First-principles data

Formula  Space group  Case  Theory  Remark  Result
TaNbCo₄Al₆  I4/mmm  with the lattice vectors of TaNbRh₄Al₆  r2SCAN  -  mean nearest-neighbor separation 2.583 Å; average Co-site bond length (8 nearest neighbors) 2.522 Å
VRuAgZn  F-43m  on the lattice of VRuRhZn  r2SCAN  -  mean nearest-neighbor separation 2.581 Å; average Ag-site bond length (8 nearest neighbors) 2.581 Å
Ti₂Sn₃S₄Se₆  P3m1  with the lattice vectors of Hf₂Sn₃S₄Se₆  r2SCAN+D3(BJ)  -  mean nearest-neighbor separation 2.608 Å; average Ti-site bond length (6 nearest neighbors) 2.548 Å
Ga₅Al₃Sb₄As₄  Amm2  [100] axis strained by +3%, remaining dimensions unchanged  r2SCAN  -  mean nearest-neighbor separation 2.551 Å; shortest Sb–X distance (X in the first shell) 2.628 Å; maximum first-shell Sb–neighbour separation r_max 2.665 Å
Mg₂AsN₃  Cmc2₁  with the lattice vectors of Mg₂SbN₃  r2SCAN  -  mean nearest-neighbor separation 1.934 Å; average As-site bond length (4 nearest neighbors) 1.859 Å
ZrPbO₄  I4̄m2  with the lattice vectors of ZrSnO₄  r2SCAN  -  mean nearest-neighbor separation 2.055 Å; average Pb-site bond length (6 nearest neighbors) 2.110 Å
VAg  P4/nmm  on the lattice of TiAg  r2SCAN  -  mean nearest-neighbor separation 2.729 Å; average V-site bond length (12 nearest neighbors) 2.816 Å
rock-salt ZrC  -  [111] axis strained by +2%, remaining dimensions unchanged  r2SCAN  -  mean nearest-neighbor separation 2.372 Å; shortest C–X distance (X in the first shell) 2.372 Å; maximum first-shell C–neighbour separation r_max 2.372 Å
Sc₃Ti₃Ru₂Al₄  I4/mmm  shear strain of +6.75% between the [100] and [001] directions  r2SCAN  -  mean nearest-neighbor separation 2.655 Å; shortest Sc–X distance (X in the first shell) 2.625 Å; maximum first-shell Sc–neighbour separation r_max 3.425 Å
Fr₂NbSeCl₅  I4mm  [001] axis strained by +3%, remaining dimensions unchanged  r2SCAN  -  mean nearest-neighbor separation 2.724 Å; shortest Nb–X distance (X in the first shell) 2.335 Å; maximum first-shell Nb–neighbour separation r_max 2.604 Å
In₇N₂P₄As  R3m  [112̄0] axis strained by -2.25%, remaining dimensions unchanged  r2SCAN  -  mean nearest-neighbor separation 2.380 Å; shortest P–X distance (X in the first shell) 2.483 Å; maximum first-shell P–neighbour separation r_max 2.538 Å
W₄Nb₃Mo  Cm  +1.5% biaxial strain in (001), no Poisson relaxation  r2SCAN  -  mean nearest-neighbor separation 2.768 Å; shortest W–X distance (X in the first shell) 2.764 Å; maximum first-shell W–neighbour separation r_max 2.835 Å
Ge₂BiGaTe₅  Cm  with the lattice vectors of Ge₂BiSbTe₅  r2SCAN  -  mean nearest-neighbor separation 2.743 Å; average Ga-site bond length (6 nearest neighbors) 2.998 Å
monoclinic Cu₂SiS₃  Cc  shear strain of +5.4% between the [010] and [100] directions  HSE06  -  mean nearest-neighbor separation 2.178 Å; shortest S–X distance (X in the first shell) 2.085 Å; maximum first-shell S–neighbour separation r_max 2.409 Å
V3S3SeTe2  Cm  on the lattice of Mo3S3SeTe2  r2SCAN+D3(BJ)  -  mean nearest-neighbor separation 2.439 Å; average V-site bond length (6 nearest neighbors) 2.491 Å
PdNi₂Al  P4/mmm  [001] axis strained by -1.5%, remaining dimensions unchanged  r2SCAN  -  mean nearest-neighbor separation 2.561 Å; shortest Al–X distance (X in the first shell) 2.561 Å; maximum first-shell Al–neighbour separation r_max 2.577 Å
HfTaTi₂N₄  Pmm2  with the lattice vectors of HfZrTi₂N₄  r2SCAN  -  mean nearest-neighbor separation 2.185 Å; average Ta-site bond length (6 nearest neighbors) 2.205 Å
Sn₂Ge₃SiN₈  R3m  [0001] axis strained by +1.5%, remaining dimensions unchanged  r2SCAN  -  mean nearest-neighbor separation 1.944 Å; shortest Sn–X distance (X in the first shell) 2.019 Å; maximum first-shell Sn–neighbour separation r_max 2.150 Å
In₄Al₂P₃Sb₃  P3m1  [112̄0] axis strained by +1.6%, remaining dimensions unchanged  r2SCAN  -  mean nearest-neighbor separation 2.582 Å; shortest Al–X distance (X in the first shell) 2.369 Å; maximum first-shell Al–neighbour separation r_max 2.679 Å
NiPtAl₂  P4/mmm  with the lattice vectors of RuPtAl₂  r2SCAN  -  mean nearest-neighbor separation 2.607 Å; average Ni-site bond length (8 nearest neighbors) 2.607 Å
In3AlS6  Cm  +1.2% shear strain between [100] and [010]  r2SCAN+D3(BJ)  doubtful: the cells may differ in a second way, such as a distortion that only some of them made, so their differences needn't come from the stated change  mean nearest-neighbor separation 2.426 Å; shortest In–X distance (X in the first shell) 2.482 Å; maximum first-shell In–neighbour separation r_max 2.924 Å
Al₂PAs  P2₁/m  with the lattice vectors of Ga₂PAs  r2SCAN  -  mean nearest-neighbor separation 2.344 Å; average Al-site bond length (4 nearest neighbors) 2.443 Å
BaCu2  P6/mmm  on the lattice of BaAu2  r2SCAN  -  mean nearest-neighbor separation 3.027 Å; average Cu-site bond length (3 nearest neighbors) 2.792 Å
LaPtSb  F4̄3m  with the lattice vectors of LaNiSb  r2SCAN  -  mean nearest-neighbor separation 2.858 Å; average Pt-site bond length (8 nearest neighbors) 2.858 Å